Computed values

Within G0W0@r2SCAN (with r2SCAN's spin-orbit coupling added), S₂SeZn₃ (space group Cc) is found to have a calculated minimum direct band gap (G0W0+SOC) of 3.26 eV and a calculated difference between the direct and fundamental band gaps (G0W0+SOC) of 0.00 eV. a Hf₃Te₂(001) [I4/mmm]/HfS₂(0001) [P3̄m1] junction was studied in r2SCAN+rVV10 (remark: this method failed a lab check: work of separation), where its work of separation per unit area equals 0.324 J/m2. an Ir₃Si(101) [I4/mcm]/Cd(101̄0) [P6₃/mmc] junction was studied in r2SCAN+rVV10, where its work of separation per unit area equals 2.80 J/m2, its shortest film–substrate distance equals 2.71 Å and its work function difference (Ir₃Si minus Cd) equals 1.22 eV. an InAs(110) [F4̄3m]/Sr₃GeO(100) [Pnma] junction was studied in r2SCAN+rVV10, where its work of separation per unit area equals 1.29 J/m2, its shortest film–substrate distance equals 2.58 Å and its interface dipole potential equals 2.78 eV.